Formula; System; Method; Bond length from Ru to the ligand's carbonyl O [Å]; Shortest Ru–Ow bond distance [Å]; Maximum Ru–O(water) bond length [Å]
[Ru(C5HF6O2)(H2O)4]²⁺(aq); "octahedral, doublet, ligand bound by 2 carbonyl O; ligand, in any protonation state: hexafluoroacetylacetonate"; B3LYP-D4/C-PCM with no outer waters; 1.986; 2.030; 2.080